Computed values

MoWO₆ (No. 14) / r²SCAN / clamped-ion dielectric permittivity ε(∞) 5.44 / lowest zone-center optical phonon frequency 39 1/cm / frequency of the highest optical mode at the Γ point (LO–TO splitting included) 1050 1/cm / mean polar phonon frequency 88 1/cm
CuAu2TaTe4 (P-42c) / strained cells' stresses (r²SCAN) / P-wave modulus (AMSET input) 56 GPa